Calculated properties

Formula  System  Method  Remark  Core-level Ga 2p binding-energy shift (relative to its element's mean in the defect-free film) [eV]
amorphous indium gallium oxide with an atomic In:Ga ratio of 1:5  Ga atom (with a share of the trapped electrons; neighbours O at 1.86, 1.90 and 1.98 Å; nearest metal Ga at 2.48 Å; 3.52 Å from the defect) at interstitial H (charge -1; as a hydroxyl; nearest metals Ga at 2.4 Å, Ga at 2.5 Å, In at 2.6 Å, Ga at 3.0 Å and Ga at 3.1 Å)  LAK ΔSCF on r²SCAN geometries  not checked against measurements; a learned potential made the glass; metals trap two of the electrons, and in HSE06 such forms are almost never as stable as charge +1; without the cell's charged background, about 0.2 eV higher per unit of positive charge  -0.49